{"compound": "N interstitial at the metastable configuration of the coincidence-lattice interface between Al-terminated θ-CuAl2(001) and Ta-terminated WC-type TaN(0001)", "system": "1 solute per 1.08 nm², 3:15 surface unit cell match, twist angle 15°, TaN strain 0.1% and -3.7%", "method": "r²SCAN", "remark": "not checked against measurements; an idealized interface, with no sites tried inside the TaN; the clean interface may be only metastable; it's nearly two separate defects in one place; may depend strongly on the coverage", "segregation energy for the energetically preferred site, interstitial solute in bulk CuAl2 as reference (negative = stable segregation) [eV]": -0.57}